Computed values

## ordered Cd0.25Zn0.75Se (I-42m)
r²SCAN results
electronic contribution to the dielectric constant from r2SCAN: 6.44

## CaSn2F6 (P-1)
r²SCAN results
electronic contribution to the dielectric constant from r2SCAN: 3.08

## rhombohedral BaTiO3 (R3m)
r²SCAN results
electronic contribution to the dielectric constant from r2SCAN: 5.24
measured: BaTiO3 (P4mm): electronic permittivity = 5.8 (square of refractive index)

## K8Pb3HgCl16 (C2/m)
r²SCAN results
electronic contribution to the dielectric constant from r2SCAN: 2.90

## Bi2PdO4 (P4/ncc)
r²SCAN results
electronic contribution to the dielectric constant from r2SCAN: 6.57

## GeIn2N4Zn (I-42m)
r²SCAN results
electronic contribution to the dielectric constant from r2SCAN: 7.04

## ordered Cd0.8Zn0.2S (P63mc)
r²SCAN results
electronic contribution to the dielectric constant from r2SCAN: 5.43

## Ge4Lu6O17 (P2/c)
r²SCAN results
electronic contribution to the dielectric constant from r2SCAN: 3.44

## BeHgS2 (I-42d)
r²SCAN results
electronic contribution to the dielectric constant from r2SCAN: 6.67

## AgHfKTe3 (P21/m)
r²SCAN results
electronic contribution to the dielectric constant from r2SCAN: 8.91

## Zn3SeS2 (Cc)
r²SCAN results
electronic contribution to the dielectric constant from r2SCAN: 5.75

## B3LaO6 (C2/c)
r²SCAN results
electronic contribution to the dielectric constant from r2SCAN: 3.16

## Ca2NbO6Y (P21/c)
r²SCAN results
electronic contribution to the dielectric constant from r2SCAN: 4.27

## MgHgSe2 (I-42d)
r²SCAN results
electronic contribution to the dielectric constant from r2SCAN: 6.49

## SrCuScTe3 (Cmcm)
r²SCAN results
electronic contribution to the dielectric constant from r2SCAN: 9.70

## BaInNdO4 (P21/c)
r²SCAN results
electronic contribution to the dielectric constant from r2SCAN: 4.19

## BiO4Sc (Cmmm)
r²SCAN results
electronic contribution to the dielectric constant from r2SCAN: 5.41

## SrSn3Se4 (Pm)
r²SCAN results
electronic contribution to the dielectric constant from r2SCAN: 13.34

## wurtzite GaN (P63mc)
r²SCAN results
electronic contribution to the dielectric constant from r2SCAN: 5.42
measured: electronic permittivity = 5.35

## mullite-type Bi2Ga4O9
r²SCAN results
electronic contribution to the dielectric constant from r2SCAN: 4.33

## LiP3Si3 (Pmc21)
r²SCAN results
electronic contribution to the dielectric constant from r2SCAN: 9.14

## 2-MnP4 (P-1)
r²SCAN results
electronic contribution to the dielectric constant from r2SCAN: 16.79

## LaInS3 (Pnma)
r²SCAN results
electronic contribution to the dielectric constant from r2SCAN: 8.01

## CsCuSe4 (P212121)
r²SCAN results
electronic contribution to the dielectric constant from r2SCAN: 6.66

## K2CdSnO4 (Pmn21)
r²SCAN results
electronic contribution to the dielectric constant from r2SCAN: 3.14

## C6N4O (P21/c)
r²SCAN results
electronic contribution to the dielectric constant from r2SCAN: 2.53

## Ag2Se4SiZn (I-4)
r²SCAN results
electronic contribution to the dielectric constant from r2SCAN: 7.05

## AgZnGaSe3 (C2221)
r²SCAN results
electronic contribution to the dielectric constant from r2SCAN: 7.36

## BeTe4Zn3 (I-42m)
r²SCAN results
electronic contribution to the dielectric constant from r2SCAN: 7.60

## CaF6LuNa (P3)
r²SCAN results
electronic contribution to the dielectric constant from r2SCAN: 2.31

## As5BO20Pb6 (P-4)
r²SCAN results
electronic contribution to the dielectric constant from r2SCAN: 3.80

## Al2P4Sr3 (C2/c)
r²SCAN results
electronic contribution to the dielectric constant from r2SCAN: 7.31